First-principles data

According to r2SCAN+rVV10, a surface Mo atom (bonded to 10 Mo, and to Co of the adsorbate; level with the adsorbate-free surface's top heavy atom; one of 4 alike) beside the adsorbed product of the step CoCp2 → Co(C5H5)* + C5H5* on bare Mo(110) (coverage 0.89 per nm²) (remark: the product may have lower forms) has a minimum Mo–Mo bond length of 2.65 Å, a longest Mo–Mo bond length of 3.18 Å and a r(Mo_surf–Co_ads) of 2.82 Å.